Q: What does r²SCAN+rVV10 give for the band of the Si-O stretch of OH bonded to Si (mixed with the bend of OH bonded to Si; motion of the slab's own bonds; 5 modes per cell) at the reacting site before the step O-H* + InMe3 → O-InMe2* + CH4 on SiO₂(101) (α-cristobalite, 4.9 single silanols/nm²) (1.6 nm² cell) (remark: not checked against measurements)?
A: The infrared intensity (per cell, field normal to the surface) is 370 km/mol.